According to r²SCAN with spin–orbit coupling, holes in Ge1 In2 Se1 (I-42d) (remark: The undoped crystal's own electrons and holes change the coefficient by 10 μV/K or more up to 10¹⁸ per cm³ at 300 K, up to 10¹⁹ at 600 K and up to 10²⁰ at 900 K, and the second set's often at heavier doping and lower temperature too. Those values, of which some even have their sign reversed, hang on the gap, and on giving electrons and holes the same relaxation time. r2SCAN usually makes a gap too narrow. HSE06 gives these bands a gap of 0.43 eV) has a Seebeck coefficient S at T = 900 K and doping concentration 1e+18 cm⁻³ of -80 uV/K, a Seebeck coefficient S at T = 900 K and doping concentration 1e+19 cm⁻³ of 39 uV/K, a Seebeck coefficient S at T = 900 K and doping concentration 1e+20 cm⁻³ of 303 uV/K and a Seebeck coefficient S at T = 900 K and doping concentration 1e+21 cm⁻³ of 148 uV/K. According to HSE06 with spin–orbit coupling, electrons in ilmenite-type MgGeO3 (R-3) has a Seebeck coefficient S at T = 900 K and doping concentration 1e+18 cm⁻³ of -503 uV/K, a Seebeck coefficient S at T = 900 K and doping concentration 1e+19 cm⁻³ of -307 uV/K and a Seebeck coefficient S at T = 900 K and doping concentration 1e+20 cm⁻³ of -132 uV/K. According to r²SCAN with spin–orbit coupling, holes in ordered Hg0.5Zn0.5Se (I-42d) (remark: The undoped crystal's own electrons and holes change the coefficient by 10 μV/K or more up to 10¹⁸ per cm³ at 600 K and up to 10¹⁹ at 900 K, and the second set's often at heavier doping and lower temperature too. Those values, of which some even have their sign reversed, hang on the gap, and on giving electrons and holes the same relaxation time. r2SCAN usually makes a gap too narrow. HSE06 gives these bands a gap of 0.92 eV) has a Seebeck coefficient S at T = 900 K and doping concentration 1e+18 cm⁻³ of -126 uV/K, a Seebeck coefficient S at T = 900 K and doping concentration 1e+19 cm⁻³ of 344 uV/K, a Seebeck coefficient S at T = 900 K and doping concentration 1e+20 cm⁻³ of 280 uV/K and a Seebeck coefficient S at T = 900 K and doping concentration 1e+21 cm⁻³ of 131 uV/K. According to r²SCAN with spin–orbit coupling, holes in ordered AgGa0.5Al0.5Se2 (I-4) has a Seebeck coefficient S at T = 900 K and doping concentration 1e+18 cm⁻³ of 743 uV/K, a Seebeck coefficient S at T = 900 K and doping concentration 1e+19 cm⁻³ of 547 uV/K, a Seebeck coefficient S at T = 900 K and doping concentration 1e+20 cm⁻³ of 353 uV/K and a Seebeck coefficient S at T = 900 K and doping concentration 1e+21 cm⁻³ of 176 uV/K. At the HSE06 with spin–orbit coupling level, holes in Ba1 O8 Ti1 V2 (C2/m) shows a Seebeck coefficient S at T = 900 K and doping concentration 1e+18 cm⁻³ of 779 uV/K, a Seebeck coefficient S at T = 900 K and doping concentration 1e+19 cm⁻³ of 580 uV/K, a Seebeck coefficient S at T = 900 K and doping concentration 1e+20 cm⁻³ of 382 uV/K and a Seebeck coefficient S at T = 900 K and doping concentration 1e+21 cm⁻³ of 189 uV/K. At the hybrid DFT (HSE06) level, free carriers (electrons) in Al1 C1 Dy3 (Pm-3m) shows a Seebeck coefficient S at T = 900 K and doping concentration 1e+18 cm⁻³ of -18 uV/K, a Seebeck coefficient S at T = 900 K and doping concentration 1e+19 cm⁻³ of -20 uV/K, a Seebeck coefficient S at T = 900 K and doping concentration 1e+20 cm⁻³ of -35 uV/K and a Seebeck coefficient S at T = 900 K and doping concentration 1e+21 cm⁻³ of -75 uV/K. At the HSE06 with spin–orbit coupling level, holes in Cu3TaTe3Se (R3m) shows a Seebeck coefficient S at T = 900 K and doping concentration 1e+18 cm⁻³ of 557 uV/K, a Seebeck coefficient S at T = 900 K and doping concentration 1e+19 cm⁻³ of 362 uV/K, a Seebeck coefficient S at T = 900 K and doping concentration 1e+20 cm⁻³ of 193 uV/K and a Seebeck coefficient S at T = 900 K and doping concentration 1e+21 cm⁻³ of 102 uV/K. At the r²SCAN with spin–orbit coupling level, holes in Bi3 O6 Sc1 (R-3) shows a Seebeck coefficient S at T = 900 K and doping concentration 1e+18 cm⁻³ of 764 uV/K, a Seebeck coefficient S at T = 900 K and doping concentration 1e+19 cm⁻³ of 565 uV/K, a Seebeck coefficient S at T = 900 K and doping concentration 1e+20 cm⁻³ of 367 uV/K and a Seebeck coefficient S at T = 900 K and doping concentration 1e+21 cm⁻³ of 172 uV/K.